{"compound": "MgCo₆Zn₆", "space_group": "Immm", "method": "r²SCAN", "magnetisation [T]": 0.60, "spin polarisation at Fermi level [%]": -26}